With r2SCAN (on a learned potential's structure, mesh ang: 32), we obtain for a Σ11(113) grain boundary in Rh with Si in hole 1 an E_seg per defect of -0.379 eV and a GB energy of -0.0148 J/m2. With CCSD(T) at the basis limit, we obtain for the insertion of Al(OH) into H3Ge-NHSiH3 an E(separated reactants) − E(complex) of 26.72 kJ mol⁻¹, an insertion TS energy relative to isolated reactants of 39.37 kJ mol⁻¹ and a net energy change from reactants to products of -189.74 kJ mol⁻¹.